Simulation summary

formula  symmetry  method  enthalpy of formation [eV per atom]
Co2PtNi  I4/mmm  DFT (PBEsol)  -0.05
tetragonal Co₃GaAl₂  P4/mmm, tetragonal  DFT (PBEsol)  -0.53